crystal	space group	system	method	remark	ω_max(Γ) [cm^-1]
Mg6TiO8	Fm-3m	+1% uniaxial strain along [001]	PET-OMAD-S (machine-learned potential)	without LO-TO splitting	641
monoclinic In5GaSe6	Cm	-	PET-OMAD-S+D3(BJ) (machine-learned potential)	without LO-TO splitting	259
orthorhombic Hf2ZrPd4Ge2Si2	Immm	-	PBEsol	without LO-TO splitting	378
rhombohedral TlUF6	R-3	-	LDA+U	doubtful; without LO-TO splitting	597
K2Li2HfS4	C2/m	-	PET-OMAD-S+D3(BJ) (machine-learned potential)	without LO-TO splitting	500
rhombohedral Al6BAs7	R3m	-	MACE-MPA-0 (machine-learned potential)	without LO-TO splitting	462
orthorhombic K3BrI2	Imm2	-	r2SCAN	without LO-TO splitting	123
rhombohedral Mg4Au3Pb	R-3m	-	PET-OMAD-S (machine-learned potential)	without LO-TO splitting	233
cubic PtIr3Al4	Im-3m	-	HSE06	without LO-TO splitting	327
trigonal Ta2Co8NiGa	P3m1	-	MACE-MPA-0 (machine-learned potential)	without LO-TO splitting	340
tetragonal SrCa3Mg4	P4/mmm	-	vdW-DF-cx	without LO-TO splitting	200
orthorhombic Hf2TaPtSi4	Pmm2	-	MACE-MPA-0 (machine-learned potential)	doubtful: it relaxed to a cell whose proportions differ from the given one's by over 8%; without LO-TO splitting	343